When Zn3SiS (P3m1) is calculated with MACE-MPA-0 (machine-learned potential), the E_f is -0.1 eV/atom.
When InGa₂N₃ (R3, No. 146) (+1.2% (0001) biaxial strain) is calculated with DFT-PBE, the volume per atom is 13 Å^3/atom.
We ran SevenNet-0 (machine-learned potential) on SrMg₂CO (P3m1, No. 156) (-0.8% (101̄0) biaxial strain) and found that its volume per atom is 16 Å^3/atom.
When ordered K₀.₅Na₀.₅Cl (P3̄m1, No. 164) (-0.75% (0001) biaxial strain) is calculated with PBE0, the calculated VBM–CBM gap is 7.0 eV.